Computed values

- W vacancy near the amorphous HfO2/monolayer WSe2 interface, 3.2 Å into the monolayer WSe2 from interface 1, at a site bonded to 6 Se: TASK (remark: one site in one model; one charge is only metastable; the defect moves or rebonds away from this site; not converged with the cell's size; the same calculation in HSE06 missed its lab check) +3/+2 transition energy above the valence-band top of single-layer WSe2 -0.15 eV
- an O vacancy near the interface of amorphous Al2O3 on monolayer WSe2, 2.1 Å into the amorphous Al2O3 from interface 2, at a site bonded to 3 Al: HSE06+D3(BJ) (remark: one site in one model; one charge is only metastable; this method missed its lab check) +1/0 transition energy above the valence-band top of single-layer WSe2 -0.39 eV, trap depth ε(+1/0) below the monolayer WSe2 CBM 2.14 eV, thermodynamic transition level ε(+1/0) relative to the valence band maximum of amorphous Al2O3 1.85 eV, trap level (+1/0) below EC of a-Al2O3 3.59 eV